- GaF₃(011̄2), fivefold site, reaction Ga(NMe3)2* + 3 F* → Ga vacancy + GaF3(NMe3)2(g) at a top Ga atom (originally bonded to 5 F), surface unit cell of 2.01 nm²: rev-vdW-DF2//r2SCAN+rVV10 (remark: not checked against measurements; a state may be metastable) desorption energy of the etch product 2.21 eV
- rock-salt magnesium oxide, Sc_Mg–Sc_Mg complex, charge 0, spin 1, about D2h symmetry, nucleus: Sc with 6 O at 2.17 to 2.25 Å, part of the defect and with the most spin, mean of 2 alike: r2SCAN on HSE06 geometries (remark: not checked against measurements; the sign means little, as η is near 1) quadrupole coupling eQVzz/h of ⁴⁵Sc 4.55 MHz
- phosphosilicate glass with one P to eight Si (modelled as Si32P4O74), reaction P-O + HBr → P-Br + H-O of one molecule with one P-O bond, at one 1.6 Å bond picked for a low transition state, with the attacked P bonded to 4 O, and the leaving O to 2 P at an angle of 133° to the bond: r2SCAN+rVV10 (remark: the glass is a bond-switching model) zero-point correction to the energy of the molecule beside the bond before it reacts (relative to the free gas and the empty glass) 0.04 eV, zero-point correction to the reaction energy (from the free gas and the empty glass) 0.14 eV
- amorphous oxide of In and Zn in the atomic ratio 2:1, O atom (bonded to 3 In and 1 Zn; 3.17 Å from the defect) at interstitial H (charge -1; as H on metal; nearest metals In at 1.9 Å, In at 1.9 Å, In at 2.5 Å, In at 3.1 Å and In at 3.4 Å): DFT-r2SCAN (remark: such values missed their lab check; a learned potential made the glass; the structure isn't a minimum in HSE06; usually not the lowest form at this charge; includes a lasting rearrangement of the glass; the sign means little, as η is near 1) quadrupole coupling C_Q of ¹⁷O 3.19 MHz, field-gradient asymmetry η 0.94
- amorphous Ga2O3, Ga atom (neighbours O at 1.87, 1.88, 1.93, 1.94 and 2.11 Å; nearest metal Ga at 2.85 Å; 3.89 Å from the defect) at an O vacancy holding one H (charge 0; as H on metal; the missing O was bonded to 3 Ga; nearest metals Ga at 1.6 Å, Ga at 1.8 Å, Ga at 2.3 Å, Ga at 3.3 Å and Ga at 3.7 Å): LAK on r2SCAN geometries (remark: a learned potential made the glass; this form is never the stable one in HSE06) net s spin on the atom (in its PAW sphere) 0.003 electrons, net p spin on the atom (in its PAW sphere) 0.001 electrons, net d spin on the atom (in its PAW sphere) 0.001 electrons
- cubic aluminum antimonide, point defect W_Al, q = +1, 2 unpaired spins: DFT-PBEsol on-site force constant of W (softest direction) 13.7 eV/Å², on-site force constant of W (intermediate direction) 14.1 eV/Å², on-site force constant of W (stiffest direction) 14.2 eV/Å²
- SiCl₄* → SiCl₃* + Cl* step on a CoSi(100) slab with Co/Si termination and 0.6 iPr-dad per nm² already adsorbed, 1.56 nm² cell, iPr-dad: 1,4-diisopropyl-1,4-diazabutadiene: r2SCAN+rVV10//rev-vdW-DF2 (remark: the same calculation in rev-vdW-DF2 missed its lab check on clean surfaces' barriers; any barrier to entering the layer is left out; DFT didn't follow the whole path; the slab's lower magnetic state isn't used) energy of the transition state relative to the gas-phase reactant -0.47 eV
- SiH₃SiH₂ on Cp-precovered Mo(110) (2.3 Cp/nm²), 1.75 nm² surface supercell: RPBE//rev-vdW-DF2 (remark: the same calculation in rev-vdW-DF2 missed its lab check on clean surfaces; an adsorbate has partly split; an adsorbed state may be short-lived; the clean surface's cell may differ in width) change in adsorption energy from the clean surface (positive if weaker) -0.50 eV
- GaN(0001), with NH2 on three in four of the top Ga atoms and NH3 on the rest, after adsorbing 3.8 HCl per nm², removal of one surface atom as GaCl3(g), 1.05 nm² cell: r2SCAN+rVV10 (remark: not checked against measurements; a rebuilt layer, which a real surface needn't reach; an upper bound; the polar slab has an unscreened field) removal energy (at the easiest site found, with any ligands taken from the surface) 3.93 eV
- amorphous oxide of In and Zn in the atomic ratio 5:1, In atom (neighbours O at 1.99, 2.02, 2.07 and 2.08 Å; nearest metal In at 3.25 Å; 2.17 Å from the defect) at an O vacancy (charge +2; the missing O was bonded to 3 In; nearest metals In at 1.9 Å, In at 2.0 Å, In at 2.2 Å, In at 3.7 Å and In at 3.9 Å): LAK on r2SCAN geometries (remark: such values missed their lab check, which had only other elements; a learned potential made the glass) quadrupole coupling C_Q of ¹¹⁵In 290 MHz, field-gradient asymmetry η 0.74
- H₃PO₄-mediated Mo–O bond scission in the MoO₃ model cluster MoO₂(OH)-OMoO₂OH in water, 1 supplementary explicit water, [etchant] 1 mol/L, the new group coordinating to the metal as the first step: B3LYP-D4/C-PCM (remark: this method missed its lab check; the metal has fewer neighbors than in many solids, so may react far more easily than its film; the metal may hold too few waters; ωB97M-V's barriers on metals are below measured ones; forms with a further bridge, which can be much lower, were left out) Gibbs energy rise at 25 °C (between the two points that set ωB97M-V's barrier) 23.3 kJ/mol
- diamond cubic silicon [Fd3̄m], Bi_Si–Au_Si complex, charge +1, spin 3/2, about C3v symmetry, nucleus: Si with 4 Si at 2.34 to 2.36 Å, 6.4 Å from the atom with the most spin, mean of 3 alike: DFT-HSE06 (remark: the ground state is unsure; the isotropic part lacks core polarization) isotropic ²⁹Si hyperfine coupling a -2.02 MHz, axial ²⁹Si hyperfine coupling b (A∥ = a + 2b) -1.29 MHz
- reaction Ir(hfac)(CO)2* → Ir(CO)2* + hfac* on Ir(211) precovered with 2.2 Si per nm², 1.82 nm² cell, hfac: hexafluoroacetylacetonate: harmonic transition-state theory on r2SCAN+rVV10//rev-vdW-DF2 (remark: the same calculation in rev-vdW-DF2 missed its lab check on clean surfaces' barriers; the barrier may be too high, as the path starts above the reactants' lowest state; the saddle has no imaginary mode on a rigid slab; may be too fast, as any rise to the separated fragments isn't counted) log10 of the forward rate constant in s⁻¹ (200 °C) 4.7, log10 of the forward rate constant in s⁻¹ (300 °C) 5.9, log10 of the forward rate constant in s⁻¹ (400 °C) 6.8, log10 of the reaction probability per collision from the gas (300 °C) 0.0
- monoclinic BiSbTe₃ [P2/m], point defect Pb_Sb, chemically ordered alloy, elemental reservoirs (Δμ_i = 0 for all species): r2SCAN+rVV10 with HSE06 band edges (remark: an unsure finite-size correction; not checked against measurements) formation energy with Fermi level in mid gap -0.67 eV, most stable charge with Fermi level in mid gap -1 e
- cubic cobalt [Fm3̄m], adsorbed atomic H on the (111) surface, non-reconstructed (332) vicinal, 11.3 Å terraces separated by close-packed type-B steps with triangular microfacets, H occupying fcc step sites 7.3 Å apart along the step, each binding 2 Co on the step edge and 1 in the terrace: RPBE on rescaled PBEsol geometries (remark: not checked against measurements) energy relative to its best terrace site -0.04 eV
- amorphous oxide of In and Ga in the atomic ratio 1:5, In atom (with a share of the trapped electrons; neighbours O at 2.15, 2.16, 2.19 and 2.27 Å; nearest metal Ga at 2.65 Å; 1.77 Å from the defect) at an O vacancy holding one H (charge -1; as H on metal; the missing O was bonded to 1 In and 2 Ga; nearest metals Ga at 1.7 Å, In at 1.8 Å, Ga at 2.2 Å, Ga at 3.2 Å and Ga at 3.3 Å): r2SCAN ΔSCF (remark: not checked against measurements; a learned potential made the glass; metals trap two of the electrons, and in HSE06 such forms are almost never as stable as charge +1; without the cell's charged background, about 0.2 eV higher per unit of positive charge) core-level In 3d binding-energy shift (relative to its element's mean in the defect-free film) -0.35 eV
- monoclinic ZrO2 [P21/c], Mo on Zr's site, charge 0, spin 1, about C1 symmetry, nucleus: O with 1 Mo at 2.02 Å and 2 Zr at 2.07 to 2.17 Å, 2.02 Å from the atom with the most spin: DFT-HSE06 isotropic ¹⁷O hyperfine coupling a -1.42 MHz, axial ¹⁷O hyperfine coupling b (A∥ = a + 2b) -2.48 MHz, quadrupole coupling eQVzz/h of ¹⁷O -2.31 MHz, field-gradient asymmetry η 0.73, net spin on the atom (in its Voronoi cell) 0.049 electrons, net p spin on the atom (in its PAW sphere) 0.015 electrons
- non-crystalline ZrSiO₄, reaction Zr-O + NH3 → Zr-NH2 + H-O of one molecule with one Zr-O bond, for one 1.98 Å Zr–O bond chosen for its low-energy transition state, attacked Zr coordinated by 6 O, leaving O by 2 Zr, Zr–O–Zr angle 103°: r2SCAN+rVV10 (remark: barely checked against measurements; a learned potential made the glass; other bonds change too; probably about 0.2 eV too low, to judge by coupled cluster on molecules; the search is unsure in glasses with a metal; the attacked bond doesn't fully break) transition-state energy (relative to the free gas and the empty glass) 0.04 eV, activation barrier (from the molecule's lowest state beside the bond) 1.28 eV
- N impurity at the coincidence interface of (111)-oriented Cu and (110)-oriented Mo, Γ = 1/1.11 atoms/nm², 10:8 interface supercell, twisted by 5.3°, Mo lattice strained 0.3% and -1.7%: DFT-r2SCAN (remark: not checked against measurements; an idealized interface, with no sites tried inside the Mo) segregation energy from an interstitial site in bulk Cu (negative if bound) (most stable site) -2.25 eV
- a-InGaZnO (In:Ga:Zn = 4:1:1), O atom (neighbours Ga at 1.88 Å (which has 5 O), Zn at 1.92 Å (4 O), In at 2.07 Å (5 O)), defect-free, quenched sample 5, rearranged to a lower-energy structure, broadened by 1 eV, energy axis aligned to the experimental ZnO peak: LAK with a full core hole on r2SCAN geometries (remark: such values missed their lab check; a learned potential made the glass) onset of the O K-edge absorption (where the cross-section reaches 0.25 Mb) 531.61 eV, centroid of the O K-edge absorption (over 528 to 548 eV) 538.84 eV, peak energy of the O K-edge absorption (1st of 4 peaks) 534.5 eV, peak energy of the O K-edge absorption (2nd of 4 peaks) 540.0 eV, peak energy of the O K-edge absorption (3rd of 4 peaks) 543.1 eV, peak energy of the O K-edge absorption (4th of 4 peaks) 545.2 eV
- θ-Al2O3 [C2/m], interstitial H next to interstitial H, charge +1, spin 1/2, about C1 symmetry, nucleus: H with 1 O at 0.97 Å, part of the defect, 2.94 Å from the atom with the most spin: DD-PBE0 on HSE06 geometries (remark: this charge is never the stable one) isotropic ¹H hyperfine coupling a 0.10 MHz, axial ¹H hyperfine coupling b (A∥ = a + 2b) 2.21 MHz, net spin on the atom (in its Voronoi cell) -0.001 electrons
- TiC [Fm-3m], Li migration by the interstitial mechanism: PBEsol on r2SCAN geometries (remark: not checked against measurements) migration barrier (in all three dimensions) 1.55 eV, solution energy at the highest saddle (against bulk Li) 5.42 eV
- first intermediate in the aqueous cleavage of the Si-O bond of Si(OH)3-OSn(OH)3 (a cluster model of a silicate of Sn) by water, 3 further explicit waters, in pure water, associative path; at this point: adduct: B3LYP-D4/C-PCM Si-O distance (bond to the leaving group) 1.761 Å
- cubic gallium antimonide, v_Sb–Ga_Sb complex, most favourable atomic arrangement for each defect charge: DD-r2SCAN (remark: not checked against measurements) transition level above valence band (0/-1) 0.00 eV, pressure coefficient of the transition level's height above the valence band (0/-1) -2 meV/GPa, pressure coefficient of the transition level's depth below the conduction band (0/-1) 147 meV/GPa